Calculated properties

r2SCAN+rVV10 predicts that tetragonal (P42/nmc) HfO2 doped with P on 12.5% of the cation sites and charge-compensating vacancies on 3.12% of the cation sites (0 GPa, Hf27P4O64 quasirandom supercell, single configuration) (remark: the tetragonal cell is distorted, and is tetragonal only on average) has a mean Born effective charge of P of 4.13 e, a mean Born effective charge of Hf of 5.15 e and a mean Born effective charge of O of -2.43 e. r2SCAN+rVV10 predicts that monoclinic (P21/c) Hf0.5Zr0.5O2 with P on 12.5% of the cation sites and compensating vacancies on 3.12% of the cation sites (stress-free, one quasi-random Zr14Hf13P4O64 cell) has a mean Born effective charge of P of 4.43 e, a mean Born effective charge of Hf of 5.10 e, a mean Born effective charge of Zr of 5.25 e and a mean Born effective charge of O of -2.46 e.